Simulation summary

Task: estimate the N12 result for Au_Pt (site 1 of 5) in Zn3Pt12Nb (space group P4/mmm, tetragonal) (1 in every 24 substituted) (remark: doubtful: it includes the strain energy of another functional's geometry).
Answer: substitution energy 1.00 eV

Task: estimate the HSE06@PBE result for AlGaN2(100) surface (space group Pca21, orthorhombic) (13.6 Å thick).
Answer: calculated direct gap E_g,dir 3.580 eV

Q: What does HISS give for Co_Ni (next to 3 Ge) in Ni2La2GeSi (space group P-6m2, hexagonal) (1 in every 8 substituted)?
A: The DOS within ~0.4 eV of E_F is 0.604 states/eV per atom.

Q: What does PBEsol+DMFT give for Ni7Pt5 (space group C2/m, monoclinic)?
A: The max. long-lived d moment (PM state) is 0.403 Bohr magnetons, the maximum equal-time d-shell moment is 1.060 Bohr magnetons and the quasiparticle mass enhancement factor m*/m_b is 1.895.

Task: estimate the r²SCAN result for S_i× in In5S8 (space group I-4m2, tetragonal) (supercell size: 26 atoms, chemical potential limit: S-rich).
Answer: E_form -1.00 eV

Q: What does LDA give for As_S (site 2 of 3) in Cd3Mg2S3Se2 (space group Imm2, orthorhombic) (1 in every 9 substituted)?
A: The net spin magnetisation per cell is 0.999 Bohr magnetons and the largest atomic spin magnetic moment is 0.601 Bohr magnetons.

Task: estimate the GGA-PBEsol result for AlCu4Zr (space group F-43m, cubic).
Answer: E_f -0.21 eV atom⁻¹

Task: estimate the r²SCAN result for La8Te3S9 (space group C2).
Answer: calculated bandgap energy 1.95 eV

Q: What does HSE06 give for Sn_In (site 4 of 5) in GaIn5P2Sb4 (space group Pmm2, orthorhombic) (1 in every 10 substituted) (remark: doubtful)?
A: The substitution energy is 1.03 eV.

Task: estimate the PBEsol+DMFT result for tetragonal IrV.
Answer: max. long-lived d moment (PM state) 0.327 Bohr magnetons and maximum equal-time d-shell moment 1.867 Bohr magnetons

Task: estimate the r²SCAN result for Sb_i× in Pd4Zr3Sb4 (space group I-42m, tetragonal) (33-atom cell, μ_i = μ_i(pure element)).
Answer: E_form 2.36 eV

Task: estimate the r²SCAN result for S_Cl in TiRb2Cl4Br2 (space group I4/mmm, tetragonal) (1 in every 16 substituted).
Answer: net spin magnetisation per cell 1 Bohr magnetons and largest atomic spin magnetic moment 0.553 Bohr magnetons

Task: estimate the r²SCAN result for Ag3Cu2Al (space group P3m1).
Answer: cell parameter a 2.833 Å and lattice constant c 13.11 Å

Q: What does GGA-PBEsol give for In2Sb4O8BrCl (space group I4/mmm, tetragonal)?
A: The average high-frequency dielectric constant is 6.482, the onset energy of strong light absorption (abs. coeff. 10/μm) is 2.926 eV, the reflectivity R(λ = 589 nm) is 23.06 %, the RI at 589 nm is 2.846, the k at 589 nm is 0.075 and the RI at 193 nm is 1.680.

Q: What does HSE06 give for the (001) surface of YbPdZn (space group Pnma) (15.6 Å film) (remark: doubtful: it includes the strain energy of another functional's geometry)?
A: The γ_surf is 0.96 J/m^2.

Task: estimate the MVS result for YVGe (space group P4/nmm).
Answer: DOS within ~0.2 eV of E_F 1.125 states/eV per atom and largest atomic spin magnetic moment 0.004 Bohr magnetons